When Ca3HfPd4 (space group P4/mmm) is calculated with DFT-r2SCAN, the shortest Hf–Pd distance is 2.80 angstrom and the shortest Ca–Pd distance is 3.01 angstrom.
We ran DFT-r2SCAN on AcSi7P10 (space group P1) and found that its shortest Si–P distance is 2.20 angstrom and its shortest Ac–P distance is 3.34 angstrom.
When Y2Se2S (space group C2/m) is calculated with r²SCAN+rVV10, the shortest Y–S distance is 2.61 angstrom and the shortest Y–Se distance is 2.79 angstrom.
When Sr2Ni3PdGe4 (space group P-4m2) is calculated with DFT-r2SCAN, the shortest Ni–Ge distance is 2.43 angstrom, the shortest Pd–Ge distance is 2.48 angstrom and the shortest Sr–Ge distance is 3.23 angstrom.
We ran r²SCAN+U+rVV10 on CsBaFe2Cl8 (space group C2/m) and found that its shortest Fe–Cl distance is 2.22 angstrom, its shortest Ba–Cl distance is 3.10 angstrom and its shortest Cs–Cl distance is 3.49 angstrom.
When BaAg (space group Cmcm) is calculated with DFT-r2SCAN, the shortest Ag–Ag distance is 2.97 angstrom and the shortest Ba–Ag distance is 3.46 angstrom.
We ran r²SCAN+rVV10 on Fr2GeSe3 (space group C2/m) and found that its shortest Ge–Se distance is 2.30 angstrom and its shortest Fr–Se distance is 3.59 angstrom.
We ran DFT-r2SCAN on LaMgSiH (space group P4/nmm) and found that its shortest La–H distance is 2.45 angstrom and its shortest Mg–Si distance is 2.74 angstrom.
We ran DFT-r2SCAN on SrAu2Zn2 (space group I4/mmm) and found that its shortest Au–Zn distance is 2.62 angstrom and its shortest Sr–Au distance is 3.33 angstrom.
When LaTe (space group P63/mmc) is calculated with r²SCAN+rVV10, the shortest La–Te distance is 3.26 angstrom.
We ran r²SCAN+rVV10 on PdAu2Bi2Sb2 (space group C2/m) and found that its shortest Au–Sb distance is 2.74 angstrom, its shortest Pd–Sb distance is 2.74 angstrom and its shortest Pd–Bi distance is 2.83 angstrom.
We ran DFT-r2SCAN on HfPtGa2 (space group Cmcm) and found that its shortest Ga–Ga distance is 2.51 angstrom, its shortest Pt–Ga distance is 2.53 angstrom and its shortest Hf–Pt distance is 2.80 angstrom.
We ran r²SCAN+rVV10 on Ca7As3N2 (space group Cmmm) and found that its shortest Ca–N distance is 2.30 angstrom and its shortest Ca–As distance is 3.09 angstrom.
We ran DFT-r2SCAN on CrMn3N (space group Pmn21) and found that its shortest Mn–N distance is 1.94 angstrom and its shortest Cr–N distance is 1.95 angstrom.
We ran DFT-r2SCAN on Ba2La2Mg2TiWO12 (space group P-3m1) and found that its shortest W–O distance is 1.92 angstrom, its shortest Ti–O distance is 1.93 angstrom, its shortest Mg–O distance is 2.00 angstrom, its shortest La–O distance is 2.66 angstrom and its shortest Ba–O distance is 2.82 angstrom.
We ran DFT-r2SCAN on BaSr6Mg6 (space group Immm) and found that its shortest Mg–Mg distance is 3.46 angstrom, its shortest Sr–Mg distance is 3.62 angstrom and its shortest Ba–Sr distance is 4.10 angstrom.
When La2Fe2Co15 (space group R-3m) is calculated with DFT-r2SCAN, the shortest Co–Co distance is 2.38 angstrom, the shortest Fe–Fe distance is 2.38 angstrom and the shortest La–Co distance is 3.05 angstrom.
We ran DFT-r2SCAN on SrGa2Al6 (space group P4/mmm) and found that its shortest Ga–Ga distance is 2.62 angstrom, its shortest Ga–Al distance is 2.64 angstrom, its shortest Al–Al distance is 2.84 angstrom and its shortest Sr–Ga distance is 3.22 angstrom.
When Cu2CoCl5 (space group Cm) is calculated with r²SCAN+U+rVV10, the shortest Cu–Cl distance is 2.27 angstrom and the shortest Co–Cl distance is 2.31 angstrom.
We ran DFT-r2SCAN on VRh3Ga2 (space group P4/mmm) and found that its shortest Rh–Ga distance is 2.58 angstrom and its shortest V–Rh distance is 2.67 angstrom.
When NdMoO4Br (space group P-1) is calculated with DFT-r2SCAN, the shortest Mo–O distance is 1.74 angstrom, the shortest Nd–O distance is 2.39 angstrom and the shortest Nd–Br distance is 2.98 angstrom.
When FeSn3 (space group I41/acd) is calculated with DFT-r2SCAN, the shortest Fe–Fe distance is 2.55 angstrom and the shortest Fe–Sn distance is 2.74 angstrom.
We ran DFT-r2SCAN on K2RaIrO4 (space group I-4m2) and found that its shortest Ir–O distance is 1.91 angstrom, its shortest K–O distance is 2.59 angstrom and its shortest Ra–O distance is 2.90 angstrom.
We ran DFT-r2SCAN on HfNbNiP (space group P21/m) and found that its shortest Ni–P distance is 2.24 angstrom, its shortest Nb–P distance is 2.58 angstrom and its shortest Hf–Ni distance is 2.64 angstrom.